DFT results

trigonal Nb$_{4}$Mo$_{3}$Ru$_{2}$ [#164] was studied in r2SCAN+rVV10, where its density of states N(E) averaged over approximately E$_{F}$ ± 0.2 eV equals 0.626 states/eV per atom.
trigonal PtNi$_{2}$Cu$_{3}$ [#156] was studied in r²SCAN, where its density of states N(E) averaged over approximately E$_{F}$ ± 0.2 eV equals 0.725 states/eV per atom, its spin polarisation of the electronic states near the Fermi level equals -53.86 % and its max. atomic spin moment m$_{s}$ equals 0.854 μ_B.
Within GGA-PBEsol, orthorhombic Mo$_{2}$Co$_{3}$Si$_{4}$ [#44] is found to have a density of states N(E) averaged over approximately E$_{F}$ ± 0.2 eV of 0.776 states/eV per atom.
Within WC, the (001) surface of Rh2Ni3 [Immm] (12.8 Å film) is found to have a density of states N(E) averaged over approximately E$_{F}$ ± 0.2 eV of 1.870 states/eV per atom, a spin polarisation of the electronic states near the Fermi level of -31.61 % and a max. atomic spin moment m$_{s}$ of 0.798 μ_B.